Calculated properties

transition-state theory on rev-vdW-DF2//r²SCAN+rVV10 (no better than guessing on published processes) gives the initial uptake of tetrakis(tert-butoxo)hafnium with no inhibitor on Cu(111) versus a-HfO2, both bare (at 10 Pa precursor) (remark: this method missed its lab check on sticking probabilities; first steps on ideal surfaces, not a film's selectivity; one patch of a glass that a learned potential made; the limits are for a further step that takes 1 s or no time; this approach missed its lab check on selectivity; uptake on bare HfO2 may be too high) a lower limit of log10 of the uptake rate on Cu(111) over that on bare HfO2 (250 °C) of -7.8, a lower limit of log10 of the uptake rate on Cu(111) over that on bare HfO2 (350 °C) of -9.7, a upper limit of log10 of the uptake rate on Cu(111) over that on bare HfO2 (250 °C) of -4.9 and a upper limit of log10 of the uptake rate on Cu(111) over that on bare HfO2 (350 °C) of -5.4.